First-principles data

When a neutral hydrogen interstitial (H_i) in tetragonal YRu2Zn2C (P4/mmm, tetragonal) (24-atom supercell) is calculated with HSE06 hybrid DFT, the density of states within about 0.4 eV of the Fermi level is 0.310 states/eV per atom.
When In substituting for Pt in Ca7CuPt2O12 (C2) (1 in 4) is calculated with HSE06 hybrid DFT, the computed gap between filled and empty levels is 1.774 eV, the net spin moment of the cell is 1 μB and the largest spin moment on one atom is 0.703 μB.
When a neutral gold antisite on the palladium site (AuPd) (site 2 of 3) in monoclinic Pd5AuAl6 (P2/m, monoclinic) (24-atom supercell, referenced to the pure elements) is calculated with DFT (PBEsol), the formation energy is 1.09 eV.
We ran DFT-LDA on the orthorhombic Y2RhNiAl (100) surface (Imm2, orthorhombic) (t_film = 8.2 Å) and found that its work function is 3.72 eV.
When the rhombohedral nickel subselenide (0001) surface (t_film = 14.2 Å) is calculated with HSE06 hybrid DFT, the computed band gap is 0.00 eV.
We ran rVV10 on a nanosheet of rhombohedral disodium hexachloropalladate (R-3, rhombohedral) (N = 4 layers) and found that its computed band gap is 1.42 eV.
When CsRb4I5 (Immm) is calculated with HSE06 hybrid DFT, the volume is 53.3 Å³/atom.
When rhombohedral YTlSeTe (R3m, rhombohedral) is calculated with HSE06 hybrid DFT, the computed widest gap near the Fermi level is 1.458 eV and the computed gap between filled and empty levels is 1.458 eV.
We ran HSE06 hybrid DFT on rhombohedral SrCaRhGa (R3m, rhombohedral) (remark: doubtful) and found that its mean Fermi velocity is 5.096 10⁵ m/s.
When gold replacing nickel (AuNi) (site 3 of 3) in rhombohedral PtNi3O6 (R3, rhombohedral) (site fraction 1/12) is calculated with r²SCAN+rVV10, the net spin moment of the cell is 1 μB and the largest spin moment on one atom is 1.653 μB.
We ran HSE06 hybrid DFT on the trigonal YAlSi2 (10-11) surface (P-3m1, trigonal) (t_film = 13.5 Å) and found that its computed band gap is 0.00 eV.
When HfIr3 (Pm-3m) is calculated with SevenNet-0 (machine-learned potential), the shear modulus (Hill average) is 61.14 GPa, the Young's modulus (Hill average) is 170.8 GPa, the elastic constant C11 is 356.2 GPa, the elastic constant C12 is 237.2 GPa, the elastic constant C44 is 62.26 GPa and the Poisson's ratio (Hill average) is 0.397.
We ran r2SCAN meta-GGA on MnPdO4 (C2/m) (remark: not the ground state) and found that its largest spin moment on one atom is 2.712 μB.
We ran r2SCAN meta-GGA on magnesium replacing indium (MgIn) in orthorhombic InGa2AlP4 (Pmm2, orthorhombic) (site fraction 1/4) and found that its lattice constant a is 3.926 Å, its lattice constant b is 3.888 Å, its lattice constant c is 11.27 Å, its mean distance from the doped site to its 4 nearest neighbours is 2.500 Å and its change in volume per atom is -0.478 %.
When molybdenum replacing chromium (MoCr) in cubic Laves phase TaCr2 (site fraction 1/16) is calculated with DFT (PBEsol), the substitution energy is 0.43 eV.
When a neutral vacancy on the nitrogen sublattice (VN) (site 4 of 5) in trigonal Ti3Cr3CN5 (P3m1, trigonal) (48-atom supercell) is calculated with r2SCAN meta-GGA (remark: not the ground state), the density of states within about 0.4 eV of the Fermi level is 0.362 states/eV per atom, the spin polarisation near the Fermi level is 28.38 %, the net spin moment of the cell is 33.08 μB and the largest spin moment on one atom is 2.602 μB.